DFT results

formula & space group & case & functional & remark & principal ⁹³Nb hyperfine value (smallest in size) [MHz] & principal ⁹³Nb hyperfine value (middle in size) [MHz] & principal ⁹³Nb hyperfine value (largest in size) [MHz] & core-polarization part of the isotropic ⁹³Nb hyperfine coupling [MHz] \\
\hline
monoclinic HfO2 & P21/c & Mg on Hf's site next to Nb on Hf's site, charge 0, spin 1/2, about C1 symmetry, nucleus: Nb with 7 O at 1.84 to 2.31 Å, part of the defect, 4.24 Å from the atom with the most spin & hybrid DFT (HSE06) & transition-metal guests' couplings missed their lab check; this charge is never the stable one & -0.09 & 0.20 & 0.49 & 0.02 \\